We ran r2SCAN on AcPdPtO6 (P-31c) and found that its net spin moment is 0.10 μ_B/atom.
We ran r2SCAN on Mg1 Ti1 (P4/nmm) and found that its net spin moment is 0.00 μ_B/atom.
We ran r2SCAN on Gd1 Ru2 U1 (P4/mmm) and found that its net spin moment is 2.10 μ_B/atom.
When Co3 N8 Sr8 (C2/m) is calculated with r2SCAN, the net spin moment is 0.00 μ_B/atom.
When Br4 H1 Mn1 (P-1) is calculated with r2SCAN+U+rVV10, the net spin moment is 0.00 μ_B/atom.
We ran r2SCAN+U on F5 O3 V4 (Cm) and found that its net spin moment is 0.75 μ_B/atom.
We ran r2SCAN+U+rVV10 on Cl4 Co1 Ni1 (P2/m) and found that its net spin moment is 0.00 μ_B/atom.
When Fe1 P1 Re1 (Pnma) is calculated with r2SCAN, the net spin moment is 0.00 μ_B/atom.